First-principles data

Compound, Symmetry, System, Method, Remark, Result
SnPbO₃, "R-3, no. 148", "(11-20) surface, 5.5 Å thick layer", r2SCAN+rVV10, -, electron affinity χ 3.52 eV
W3MoS5Te3, P3m1, "Nb substituting for W (site 1 of 3), 1 in 9", r2SCAN-L, doubtful: it includes the strain energy of another functional's geometry, substitution energy -1.09 eV
MgYSn2, P4/mmm, "Ca substituting for Mg, 1 in 8", optB86b-vdW, -, DOS near E_F (about ±0.4 eV) 0.503 states/eV per atom
GaFe₄Ti₃, "P4/mmm, no. 123", "(110) surface, 4.1 Å thick layer", MACE-MPA-0 (machine-learned potential), -, γ_surf 1.95 J/m²
Ga5As3Sb2, I-4m2, "(100) surface, 8.3 Å film", r²SCAN, -, electron affinity χ 4.03 eV
alpha-V₂O₅, "Pmmn, no. 59", "(100) surface, 3.5 Å thick layer", r2SCAN+D3(BJ), -, γ_surf 0.59 J/m²
HfNH, "F-43m, no. 216", "(110) surface, 8.7 Å thick layer", GLLB-SC, -, theoretical lowest direct band-gap energy E_dir 3.282 eV
Mo₂NbTi, "Fm-3m, no. 225", "Mo_Ti⁰ center, supercell size: 32 atoms, reference: pure elements", PET-OMAD-S (machine-learned potential), -, E_form -0.15 eV
TiNbCSn, P-3m1, "neutral C vacancy (next to 6 Nb), 32-atom cell", r²SCAN, -, mean radial displacement of the defect's first coordination shell (positive outward) -0.021 Å; maximum host-atom displacement 0.034 Å
SnCa₆SiO₂, "Fm-3m, no. 225", -, MS1, -, cell volume per atom 22.2 Å³ per atom
VTa₂O₆, "P-31m, no. 162", "(11-20) surface, 10.3 Å thick layer", GGA-PBEsol, -, γ_surf 1.34 J/m²
K2SiF2Br2Cl2, Fmmm, -, GGA-PBEsol, doubtful, hole effective mass (harmonic mean over directions) 1.159 m_0